Calculated properties

r2SCAN run on β-GaO(OH) [Pmn21] finished: elastic stiffness constant C11 = 362 GPa, elastic stiffness constant C12 = 85.1 GPa, elastic stiffness constant C13 = 116 GPa, elastic stiffness constant C22 = 263 GPa, elastic stiffness constant C23 = 56.9 GPa, elastic stiffness constant C33 = 272 GPa
r2SCAN run on AgInMgPt [No. 216] finished: elastic stiffness constant C11 = 130 GPa, elastic stiffness constant C12 = 108 GPa, elastic stiffness constant C44 = 64.1 GPa
r2SCAN run on testibiopalladite (PdSbTe) finished: elastic stiffness constant C11 = 145 GPa, elastic stiffness constant C12 = 55.5 GPa, elastic stiffness constant C44 = 30.7 GPa
r2SCAN+rVV10 run on AsMnSe4 [No. 12] finished: elastic stiffness constant C11 = 34.4 GPa, elastic stiffness constant C12 = 18.2 GPa, elastic stiffness constant C13 = 20.7 GPa, elastic stiffness constant C22 = 110 GPa, elastic stiffness constant C23 = 31.3 GPa, elastic stiffness constant C33 = 122 GPa
r2SCAN run on Cu2Sc [No. 139] finished: elastic stiffness constant C11 = 141 GPa, elastic stiffness constant C12 = 102 GPa, elastic stiffness constant C13 = 86.9 GPa, elastic stiffness constant C33 = 180 GPa, elastic stiffness constant C44 = 50.3 GPa, elastic stiffness constant C66 = 98.8 GPa
r2SCAN run on Cd2Cs3F7 [No. 139] finished: elastic stiffness constant C11 = 88.5 GPa, elastic stiffness constant C12 = 28.1 GPa, elastic stiffness constant C13 = 27.8 GPa, elastic stiffness constant C33 = 75.6 GPa, elastic stiffness constant C44 = 11.5 GPa, elastic stiffness constant C66 = 19.2 GPa
r2SCAN run on GeLaRu [No. 139] finished: elastic stiffness constant C11 = 171 GPa, elastic stiffness constant C12 = 50.4 GPa, elastic stiffness constant C13 = 36.7 GPa, elastic stiffness constant C33 = 73.4 GPa, elastic stiffness constant C44 = 20.1 GPa, elastic stiffness constant C66 = 95.6 GPa
r2SCAN run on Au6ScY5 [No. 71] finished: elastic stiffness constant C11 = 138 GPa, elastic stiffness constant C12 = 78.7 GPa, elastic stiffness constant C13 = 73.0 GPa, elastic stiffness constant C22 = 138 GPa, elastic stiffness constant C23 = 77.6 GPa, elastic stiffness constant C33 = 133 GPa
r2SCAN run on CLaNRh [No. 129] (remark: elastically unstable) finished: elastic stiffness constant C11 = 206 GPa, elastic stiffness constant C12 = 214 GPa, elastic stiffness constant C13 = 106 GPa, elastic stiffness constant C33 = 343 GPa, elastic stiffness constant C44 = 67.6 GPa, elastic stiffness constant C66 = 148 GPa
r2SCAN run on Ba3ZnSi2 [P21/c] finished: elastic stiffness constant C44 = 9.9 GPa, elastic stiffness constant C55 = 10.4 GPa, elastic stiffness constant C66 = 13.5 GPa, elastic stiffness constant C15 = -1.4 GPa, elastic stiffness constant C25 = 2.4 GPa, elastic stiffness constant C35 = -1.9 GPa
r2SCAN run on GaHfTa2 [No. 63] finished: elastic stiffness constant C11 = 218 GPa, elastic stiffness constant C12 = 86.9 GPa, elastic stiffness constant C13 = 175 GPa, elastic stiffness constant C22 = 311 GPa, elastic stiffness constant C23 = 101 GPa, elastic stiffness constant C33 = 187 GPa
r2SCAN run on AgMgPdSr [No. 160] finished: elastic stiffness constant C11 = 88.8 GPa, elastic stiffness constant C12 = 35.5 GPa, elastic stiffness constant C13 = 24.1 GPa, elastic stiffness constant C33 = 57.2 GPa, elastic stiffness constant C44 = 19.0 GPa, elastic stiffness constant C14 = -0.6 GPa